DFT results

| formula | case | theory | intensity-weighted harmonic frequency ΣI_iω_i/ΣI_i [1/cm] |
|---|---|---|---|
| Si(100)-(2×1) with coadsorbed NH<sub>2</sub> and H (one pair per dimer, all NH<sub>2</sub> along one edge of the dimer row) | band of the scissor of NH2 bonded to Si (4 modes per cell) at the reacting site before the step N-H* + HfCl4 → N-HfCl3* + HCl, A<sub>cell</sub> = 1.2 nm² | rev-vdW-DF2 | 1524 |